Calculated properties

W incorporated on the Si sublattice (WSi) in tetragonal HfO4Si [I41/amd] was studied in DFT-r2SCAN (remark: the spin is unsure), where its μ_W in the PAW sphere at defect charge state q = +1 equals 0.74 μB, its μ_W in the PAW sphere at defect charge state q = 0 equals 1.51 μB, its μ_W in the PAW sphere at defect charge state q = -1 equals 2.23 μB and its μ_W in the PAW sphere at defect charge state q = -3 equals 0.66 μB.